r2SCAN predicts that a Zn atom (bonded to 5 O; 2.81 Å from the defect) at interstitial H (charge +1; as a hydroxyl; nearest metals Zn at 2.4 Å, Zn at 2.6 Å, Zn at 2.8 Å, Ga at 2.9 Å and In at 3.0 Å) in non-crystalline In–Ga–Zn oxide with [In]:[Ga]:[Zn] = 1:1:2 (remark: such values missed their lab check; a learned potential made the glass; includes a lasting rearrangement of the glass) has a ⁶⁷Zn quadrupolar coupling constant C_Q of 27.6 MHz and an electric-field-gradient (EFG) asymmetry η of 0.63.
PBEsol gives an Cu atom replacing Mo at the coincident-lattice interface between tetragonal MoSi2(110) and the (0001) face of Ti (areal solute density 1/0.71 nm⁻², commensurate 4:9 surface cells, θ = 0.1°, ε(Ti) = 2.8%, 2.5%) (remark: not checked against measurements; an idealized interface, with no sites tried inside the Ti) a minimum segregation energy over all sites, relative to a substitutional site in bulk MoSi2 (negative if bound) of -2.42 eV.